DFT results

When YbPd(CO3)2 [P-1, triclinic] is calculated with r2SCAN, the C–O nearest-neighbor distance is 1.26 angstrom, the Pd–O nearest-neighbor distance is 2.15 angstrom and the Yb–O nearest-neighbor distance is 2.25 angstrom.
When Mo2(PO4)3 [P1, triclinic] is calculated with r2SCAN+U, the conduction-band effective mass at 21° from [101] is 3.8 m₀, the conduction-band effective mass at 19° from [10−1] is 5.1 m₀ and the electron effective mass at 3° from the normal to the ac plane is 7.5 m₀.
When Sc2CoCuC [P4/mmm] is calculated with r2SCAN, the plasma frequency ωp is 2.87 eV, the √⟨v_F²⟩ is 4.05 ×10⁵ m/s, the product of resistivity and mean free path is 25.7 ×10⁻¹⁶ Ω m², the lowest free-carrier plasma energy is 2.77 eV, the maximum plasma energy ħω_p is 2.93 eV and the resistivity scaling figure of merit ρλ for the best axis is 25.0 ×10⁻¹⁶ Ω m².
We ran r2SCAN on Ru2HfGa [Fm-3m, cubic] and found that its imaginary part of the interband dielectric function at 3 eV is 11 and its imaginary part of the interband dielectric function at 5 eV is 16.
We ran r2SCAN on LaCuS2 [P21/c] and found that its occupied S 3p band center relative to the valence band maximum is -3.11 eV.
We ran r2SCAN on CeTcPO [P4/nmm, tetragonal] and found that its site-projected magnetic moment of Ce is 0.59 μ_B and its site-projected magnetic moment of Tc is -0.21 μ_B.
We ran r2SCAN+rVV10 on CsRb2BP2 [C2/c] and found that its VB1–VB2 splitting is 0.00 eV.
We ran r2SCAN on Hf3Co6Ga2 [Im-3m, cubic] and found that its DOS at EF is 1.10 per eV per atom.
We ran r2SCAN on ordered Ga0.5Al0.5As0.5P0.5 [R3m, rhombohedral] and found that its absolute value of the nuclear quadrupole coupling constant of aluminum is 0.911 MHz, its maximum aluminum nuclear quadrupole resonance (NQR) frequency is 0.273 MHz, its As-site Vzz is 6.59 ×10²¹ V/m², its asymmetry parameter of the electric field gradient at As is 0.00, its absolute value of the nuclear quadrupole coupling constant of arsenic is 49.6 MHz and its maximum arsenic nuclear quadrupole resonance (NQR) frequency is 24.8 MHz.
When ScGeTe [P4/nmm, tetragonal] is calculated with r2SCAN, the DOS at EF is 0.48 per eV per atom.
We ran r2SCAN on Sr3LaCu4O8 [Pmc21, orthorhombic] and found that its pressure coefficient of the band gap dE_g/dP is 4.4 meV/GPa, its computed hydrostatic deformation potential of the gap (dE_g/dlnV) is -0.49 eV, its computed volume deformation potential of the minimum direct band gap is -0.49 eV, its logarithmic volume derivative of the magnetic moment is 0.49 and its B is 113 GPa.
When BaNi2Ga3 [Cmcm] is calculated with r2SCAN, the CIELAB lightness is 75, the CIELAB a* (+ red, − green) is 2, the yellowness (b*) is 0.00 and the colour coordinate C* (CIELAB) is 2.
When ZnTeO4 [Pnc2, orthorhombic] is calculated with r2SCAN, the electron effective mass m* is 0.29 m₀.
We ran r2SCAN on CrRuPt2 [P4/mmm] and found that its λ at the reflectance dip is 610 nm and its reflectance at the local minimum of the reflection spectrum is 61 %.
We ran r2SCAN+U on MnP4O12 [P21/c, monoclinic] and found that its hole effective mass along the b axis is 15 m₀ and its mh* along a is 16 m₀.
When Na3CaIn3Cl8 [R-3m, rhombohedral] is calculated with r2SCAN + SOC, the valence-band spin splitting is 0.00 meV, the spin-splitting parameter α of the valence band is 0.00 eV Å, the SOC-induced conduction-band spin splitting is 0.00 meV and the linear spin-splitting coefficient of the conduction band is 0.00 eV Å.
When Ca3Au3In [Pnma] is calculated with r2SCAN, the shear modulus μ is 21.3 GPa, the elastic modulus (E) is 56.9 GPa, the Poisson ratio is 0.33, the mass density is 8.03 g cm⁻³, the B is 55.9 GPa and the universal anisotropy index (5G_V/GR + KV/KR − 6) is 0.98.
We ran r2SCAN on GaTaO4 [C2/m, monoclinic] and found that its pressure coefficient of the band gap dE_g/dP is 9.7 meV/GPa, its computed hydrostatic deformation potential of the gap (dE_g/dlnV) is -1.92 eV, its computed volume deformation potential of the minimum direct band gap is -3.30 eV and its B is 197 GPa.
We ran HSE06 on LiZrIrSn [F-43m] and found that its computed Eg^dir is 2.63 eV, its computed band gap with SOC is 2.14 eV and its computed minimum vertical band gap in the presence of SOC is 2.55 eV.
When Tl3CuZn2F9 [C2/m] is calculated with r2SCAN shifted to the HSE06 gap, the static index of refraction (electronic only) is 1.78, the electronic part of the relative permittivity (εel) is 3.17, the n(589 nm) is 1.81, the zero-frequency electronic birefringence Δn(0) is 0.040, the birefringence (λ = 589 nm) is 0.047 and the constringence is 32.
We ran r2SCAN+U+rVV10 on MnPtCl6 [C2] and found that its shear modulus μ is 10.0 GPa, its elastic modulus (E) is 25.5 GPa, its Poisson ratio is 0.28, its mass density is 4.03 g cm⁻³, its B is 17.9 GPa and its universal anisotropy index (5G_V/GR + KV/KR − 6) is 1.7.
When MgMnSe2 [R3m, rhombohedral] is calculated with r2SCAN+rVV10, the occupation n_3d per Mn atom is 5.3, the occupied Mn 3d band center relative to the valence band maximum is -2.51 eV, the occupation n_4p per Se atom is 5.3 and the occupied Se 4p band center relative to the valence band maximum is -2.37 eV.
We ran r2SCAN+rVV10 shifted to the HSE06 gap on ordered SI0.5Cl0.5 [P-1, triclinic] and found that its index of refraction at 43° to the a-axis for a wavelength of 589 nm is 2.47, its index of refraction at 589 nm for light polarized 17° from the c-axis is 2.68 and its refractive index for 589 nm light polarised at an angle of 42° to the b-axis is 3.03.
When Y2ScZrSb4 [P2/m] is calculated with r2SCAN+rVV10, the imaginary part of the interband dielectric function at 0.5 eV is 7.7, the imaginary part of the interband dielectric function at 0.75 eV is 8.8, the imaginary part of the interband dielectric function at 1 eV is 9.5, the imaginary part of the interband dielectric function at 1.25 eV is 9.8, the imaginary part of the interband dielectric function at 1.5 eV is 11 and the imaginary part of the interband dielectric function at 2 eV is 14.